First-principles data

Sc3IrAg2 in Cmmm by DFT (r2SCAN) => theoretical E$_g$ (with SOC) 0.00 eV
urusovite CuAlO(AsO$_4$) by DFT (r2SCAN) => 46 component of the elastic stiffness tensor in Voigt notation 6.5 GPa